Calculated properties

1. MgZnSe2 [R3m, no. 160], +2.4% biaxial strain in the (10-10) plane, other dimensions held: r2SCAN me* 0.16 m₀
2. Sm2ZnSi [P4/mmm, no. 123]: PBEsol+SOC (remark: doubtful) mean density of states in a window of roughly ±0.2 eV centred on EF 4.254 states/eV per atom
3. Ni5Al3 [P3m1, no. 156], no spin: PBEsol average volume per atom 11.9 Å3/atom
4. Au3Cu2 [P-3m1, no. 164], +3.6% uniaxial strain along [11-20]: r2SCAN (remark: doubtful) E_strain -0.803 meV/atom